At the rigid-ion Morse (force field) level, Mg2 O3 Zn1 (P-6m2, no. 187) (biaxially strained by -1% in the (0001) plane) shows an E_strained − E_unstrained of 1.988 meV/atom and an average in-plane normal stress (+ tensile, − compressive) of -2.941 GPa.

At the GFN1-xTB (tight binding) level, titanium (Ti) (P6/mmm, no. 191) (biaxially strained by -1.6% in the (11-20) plane) shows an E_strained − E_unstrained of 6.648 meV/atom and an average in-plane normal stress (+ tensile, − compressive) of -4.095 GPa.

At the PBEsol level, a sheet of GeSb2S4 (+0.5% biaxial strain in its plane) shows an E_strained − E_unstrained of 0.317 meV/atom.

At the PBEsol level, Cd1 O10 Sn4 Zn1 (Amm2, no. 38) (biaxially strained by -1% in the (010) plane) shows an E_strained − E_unstrained of 2.279 meV/atom and an average in-plane normal stress (+ tensile, − compressive) of -2.396 GPa.

At the PET-MAD-S 1.6 (machine-learned potential) level, N8 Nb7 Ta1 (Fmm2, no. 42) (-3% uniaxial deformation along [001]) shows an E_strained − E_unstrained of 14.09 meV/atom and a longitudinal stress in uniaxial tension (+) or compression (−) of -14.11 GPa.

At the PET-OMAD-S (machine-learned potential) level, AgAlSeTe (Cc) (-2.4% biaxial strain in the (001) plane) shows an E_strained − E_unstrained of 4.753 meV/atom and an average in-plane normal stress (+ tensile, − compressive) of -1.208 GPa.

At the PBE level, Ge1 Hf2 O8 Si1 (I-4, no. 82) (biaxially strained by -1% in the (100) plane) shows an E_strained − E_unstrained of 2.383 meV/atom and an average in-plane normal stress (+ tensile, − compressive) of -3.643 GPa.

At the MEAM (force field) level, Co1 Fe1 Ni1 (Imm2, no. 44) (under biaxial strain of +3% in the (001) plane, other dimensions fixed) shows an E_strained − E_unstrained of 26.20 meV/atom and an average in-plane normal stress (+ tensile, − compressive) of 11.42 GPa.

According to rigid-ion Morse (force field), Mg1 O2 Zn1 (P4mm, no. 99) (ε = +1.5% along [001], all other strain components zero) has an E_strained − E_unstrained of 1.869 meV/atom and a longitudinal stress in uniaxial tension (+) or compression (−) of 4.138 GPa.

At the CHGNet 0.3.0 (machine-learned potential) level, L12 Fe3Pt (biaxially strained by +1% in the (001) plane) shows an E_strained − E_unstrained of 0.230 meV/atom and an average in-plane normal stress (+ tensile, − compressive) of 0.167 GPa.

According to GFN1-xTB (tight binding), In2GaP2As (P3m1) (+1% biaxial strain in the (10-10) plane) has an E_strained − E_unstrained of 1.688 meV/atom and an average in-plane normal stress (+ tensile, − compressive) of 1.080 GPa.

According to PBE, wurtzite InSb (P63mc) (+0.8% uniaxial strain along [1-100]) has an E_strained − E_unstrained of 0.215 meV/atom and a longitudinal stress in uniaxial tension (+) or compression (−) of 0.404 GPa.

At the Tersoff (force field) level, C1 Si5 (I-4m2, no. 119) (+1% uniaxial deformation along [001]) (remark: doubtful: it relaxed to a cell whose proportions differ from the given one's by over 8%) shows an E_strained − E_unstrained of 0.582 meV/atom and a longitudinal stress in uniaxial tension (+) or compression (−) of 1.170 GPa.

At the PET-MAD-S 1.6 (machine-learned potential) level, Hf1 Mo2 N6 Zr3 (P-3m1, no. 164) (biaxially strained by +0.5% in the (11-20) plane) shows an E_strained − E_unstrained of 0.856 meV/atom and an average in-plane normal stress (+ tensile, − compressive) of 2.446 GPa.

According to revPBE, a sheet of GeBiSbTe4 (+1% biaxial strain in its plane) has an E_strained − E_unstrained of 1.248 meV/atom, an avg. in-plane σ2D (tension > 0) of 0.947 N/m and a reciprocal of the direction-averaged inverse hole effective mass of 0.369 m_0.

At the non-SCC DFTB (tight binding) level, β-quartz silica (biaxially strained by -1.5% in the (10-10) plane) shows an E_strained − E_unstrained of 3.979 meV/atom and an average in-plane normal stress (+ tensile, − compressive) of -3.277 GPa.